{"compound": "Fe6In5Pb", "space_group": "Immm", "method": "r²SCAN", "density of states within about 0.4 eV of the Fermi energy [states/eV per atom]": 0.498, "spin polarization near the Fermi level [%]": -34.42, "highest Γ-point phonon frequency of the simulation cell [cm⁻¹]": 273.2, "maximum local spin moment [μ_B]": 2.665, "energy of mixing ΔE_mix (reference states: FeIn and FePb, both in space group P6/mmm) [meV per atom]": -16.88}
{"compound": "TiSiC2", "space_group": "P3m1", "method": "PBEsol+DMFT", "calculated bandgap energy [eV]": 1.23}
{"compound": "LaPt2Al3", "space_group": "P6/mmm", "method": "GGA-PBEsol", "room-temperature resistivity [micro-ohm cm]": 25.9}
{"compound": "CsMgCuSe2", "space_group": "Cmme", "method": "LDA", "E_form [eV/atom]": -0.94}
{"compound": "Li3RhO4", "space_group": "Cmmm", "system": "(010)-plane biaxial strain: +1%", "method": "HSE", "magnetic moment per atom [μ_B/atom]": 0.00}
{"compound": "Sr2MgAs2", "space_group": "Cmc21", "method": "r²SCAN+D3(BJ)", "remark": "doubtful: it includes the strain energy of another functional's geometry", "E_form [eV/atom]": -1.29}
{"compound": "OsRuFe2P8", "space_group": "C2/m", "system": "uniaxial strain ∥ [001]: -1%", "method": "GGA-PBEsol", "volume per atom [Å³/atom]": 13.3}
{"compound": "Mg2Ga3AlO8", "space_group": "R3m", "method": "r²SCAN+rVV10", "m_h* (harmonic average over directions) [m0]": 1.470}